First-principles data

At the r2SCAN+U level, tetragonal Ba$_3$Cu$_3$Sc$_4$O$_{12}$ (I4/mcm, no. 140) shows a ΔE$_f$ of -2.9 eV atom⁻¹.
According to DFT (r2SCAN), La3Au2In (P4/mmm) has a ΔE$_f$ of -0.8 eV atom⁻¹.
At the DFT (r2SCAN) level, orthorhombic CrCoB$_3$ (Cmcm, no. 63) shows a ΔE$_f$ of -0.3 eV atom⁻¹.
At the r2SCAN+rVV10 level, Ag2InBi2 (P21/m) shows a ΔE$_f$ of 0.1 eV atom⁻¹.
At the r2SCAN+U level, monoclinic LaY$_3$Cr$_4$O$_{12}$ (Pm, no. 6) shows a ΔE$_f$ of -3.2 eV atom⁻¹.
According to DFT (r2SCAN), trigonal KTlCdF$_6$ (P312, no. 149) has a ΔE$_f$ of -2.4 eV atom⁻¹.
According to r2SCAN+rVV10, monoclinic C$_8$H$_9$NO$_2$ (P2$_1$/c, no. 14) has a ΔE$_f$ of -0.2 eV atom⁻¹.
According to DFT (r2SCAN), rhombohedral RbPd$_2$O$_3$ (R$\bar{3}$m, no. 166) has a ΔE$_f$ of -0.9 eV atom⁻¹.
According to DFT (r2SCAN), monoclinic Ir$_4$Si$_5$ (P2$_1$/m, no. 11) has a ΔE$_f$ of -0.7 eV atom⁻¹.
At the r2SCAN+U level, orthorhombic Mn$_2$OF$_3$ (Cmcm, no. 63) shows a ΔE$_f$ of -2.6 eV atom⁻¹.
At the DFT (r2SCAN) level, Eu3WO6(BO3) (P63) shows a ΔE$_f$ of -2.9 eV atom⁻¹.
At the DFT (r2SCAN) level, tetragonal Ti$_3$WCu$_2$ (P4/mmm, no. 123) shows a ΔE$_f$ of -0.1 eV atom⁻¹.
According to DFT (r2SCAN), tetragonal SrLaCu$_2$O$_5$ (P4/mmm, no. 123) has a ΔE$_f$ of -2.1 eV atom⁻¹.
At the r2SCAN+rVV10 level, orthorhombic KBr$_7$ (Cmcm, no. 63) shows a ΔE$_f$ of -0.5 eV atom⁻¹.
At the r2SCAN+U level, rhombohedral LiTl$_2$V$_3$F$_{12}$ (R$\bar{3}$m, no. 166) shows a ΔE$_f$ of -2.9 eV atom⁻¹.
At the DFT (r2SCAN) level, hexagonal BaH$_6$F$_8$ (P$\bar{6}$2c, no. 190) shows a ΔE$_f$ of -2.2 eV atom⁻¹.
At the DFT (r2SCAN) level, orthorhombic Pt$_3$Ge (Cmcm, no. 63) shows a ΔE$_f$ of -0.2 eV atom⁻¹.
According to DFT (r2SCAN), orthorhombic Zr$_2$Zn$_2$Sn (Cmmm, no. 65) has a ΔE$_f$ of -0.4 eV atom⁻¹.
According to r2SCAN+rVV10, monoclinic Li$_2$BaGeTeSe$_3$ (Cm, no. 8) has a ΔE$_f$ of -1.2 eV atom⁻¹.
At the r2SCAN+rVV10 level, monoclinic Cs$_3$GeSe$_3$ (C2/c, no. 15) shows a ΔE$_f$ of -1.2 eV atom⁻¹.
At the DFT (r2SCAN) level, tetragonal CaRhSi$_3$ (I4mm, no. 107) shows a ΔE$_f$ of -0.6 eV atom⁻¹.
According to DFT (r2SCAN), monoclinic YAg$_2$AsSe$_4$ (P2/m, no. 10) has a ΔE$_f$ of -0.7 eV atom⁻¹.
According to r2SCAN+rVV10, Li2SrThCl8 (P2/m) has a ΔE$_f$ of -2.4 eV atom⁻¹.
According to DFT (r2SCAN), Sr2Pd3 (Cmce) has a ΔE$_f$ of -0.6 eV atom⁻¹.
According to DFT (r2SCAN), LaCuZnIn (F-43m) has a ΔE$_f$ of -0.4 eV atom⁻¹.
At the DFT (r2SCAN) level, trigonal ordered Hf$_{0.25}$Ti$_{0.75}$As (P3m1, no. 156) shows a ΔE$_f$ of -1.1 eV atom⁻¹.
According to DFT (r2SCAN), hexagonal Na$_3$Ca$_3$InP$_4$ (P6$_3$mc, no. 186) has a ΔE$_f$ of -0.9 eV atom⁻¹.
According to DFT (r2SCAN), cubic CuGaSn (F$\bar{4}$3m, no. 216) has a ΔE$_f$ of 0.0 eV atom⁻¹.
At the DFT (r2SCAN) level, Sc2HfSe4 (Cmmm) shows a ΔE$_f$ of -1.8 eV atom⁻¹.
According to DFT (r2SCAN), tetragonal ordered Hf$_{0.5}$Zr$_{0.5}$NbGe (I4mm, no. 107) has a ΔE$_f$ of -0.7 eV atom⁻¹.
At the DFT (r2SCAN) level, Sc4Pd2Cu3 (C2/m) shows a ΔE$_f$ of -0.5 eV atom⁻¹.
According to r2SCAN+U, monoclinic Na$_5$Mo$_2$F$_{13}$ (C2/m, no. 12) has a ΔE$_f$ of -3.0 eV atom⁻¹.